Simulation summary

According to MS0, GaLuO3 (R-3c) has a hole effective mass (harmonic mean over directions) of 1.484 m0. At the r²SCAN+rVV10 level, B7NP6 (I-4m2) shows a hole effective mass (harmonic mean over directions) of 0.300 m0. At the r²SCAN+D3(BJ) level, Y2H2SOSe2 (Pm) shows a hole effective mass (harmonic mean over directions) of 0.832 m0. At the optB88-vdW level, Cs4InF5 (I4) shows a hole effective mass (harmonic mean over directions) of 2.517 m0. At the PBEsol level, Cs2NaLiMn2Te4 (C222) (remark: not the ground state) shows a hole effective mass (harmonic mean over directions) of 0.445 m0, a Hill shear modulus of 11.57 GPa, an aggregate Young's modulus Y (VRH) of 29.05 GPa, a Γ-point frequency of the computational cell's topmost phonon branch of 342.5 cm⁻¹, a maximum spin magnetic moment on a single atom of 4.402 μ_B and a mixing enthalpy with respect to I-4m2 CsLiMnTe2 and I-4m2 CsNaMnTe2 of -3.677 meV per atom. At the N12 level, AgBa2AsO6 (I4/m) shows a hole effective mass (harmonic mean over directions) of 3.019 m0. At the PBEsol level, TlLaS2 (R-3m) shows a hole effective mass (harmonic mean over directions) of 0.393 m0, a Hill shear modulus of 23.04 GPa, an aggregate Young's modulus Y (VRH) of 59.24 GPa, an elastic stiffness constant C11 of 82.21 GPa and an elastic stiffness constant C12 of 28.56 GPa. At the r2SCAN level, YLaO2H2 (P-4m2) ((1,1) superlattice) shows a hole effective mass (harmonic mean over directions) of 1.588 m0. At the r2SCAN level, PbSr3O4 (Amm2) shows a hole effective mass (harmonic mean over directions) of 0.307 m0. At the PBEsol+D3(BJ) level, SrLi2Na2P2 (R-3m) shows a hole effective mass (harmonic mean over directions) of 0.388 m0. At the r²SCAN+D3(BJ) level, Zn3CdO4 (Amm2) shows a hole effective mass (harmonic mean over directions) of 0.412 m0. According to PBEsol+D3(BJ), AgBC4PN3 (R3m) has a hole effective mass (harmonic mean over directions) of 2.305 m0.